We ran r2SCAN+rVV10 on a single W adatom on Cu(111) with Ge in a quarter of its top layer (remark: functionals disagree on its spin; the added element's arrangement is assumed) and found that its distance to the nearest Cu atom (at the easiest hop's saddle) is 2.37 Å, its height above the clean surface's outermost atom (at the easiest hop's saddle) is 1.66 Å, its Bader charge (at the easiest hop's saddle) is 0.34 e and its magnitude of its Hirshfeld spin moment (at the easiest hop's saddle) is 3.22 μB.
When a single Co adatom on a single pseudomorphic layer of Cu on Rh(111) is calculated with GGA-PBEsol (remark: the added element's arrangement is assumed), the distance to the nearest Cu atom (at the easiest hop's saddle) is 2.25 Å, the height above the clean surface's outermost atom (at the easiest hop's saddle) is 1.58 Å, the Bader charge (at the easiest hop's saddle) is 0.14 e and the magnitude of its Hirshfeld spin moment (at the easiest hop's saddle) is 2.12 μB.